We ran r2SCAN+U+rVV10 on CuFeBr<sub>4</sub> [C222<sub>1</sub>, #20] and found that its calculated band gap is 1.0 eV. We ran r²SCAN on CePtH5 [Imm2] and found that its calculated band gap is 0.2 eV. We ran HSE06 on C<sub>4</sub>O<sub>8</sub>N<sub>8</sub>Cl<sub>4</sub> [P2<sub>1</sub>/c, #14] and found that its calculated band gap is 2.6 eV. We ran HSE06 on NiI<sub>2</sub>F<sub>2</sub> [Cmmm, #65] and found that its calculated band gap is 0.0 eV.